Computed values

## monoclinic ZrO2 in P21/c, Ge on Zr's site next to Nb on Zr's site, charge -1, atom: Nb with 7 O at 1.92 to 2.30 Å, part of the defect
r2SCAN ΔSCF results
remark: such values missed their lab check, which had only other elements; less sure, as charge may have moved towards the hole
Nb 3d BE shift referenced to the niobium-on-zirconium defect with charge +1: -0.89 eV
final-state contribution to the Nb 3d core-level shift relative to Nb on the Zr site in charge state +1: -0.35 eV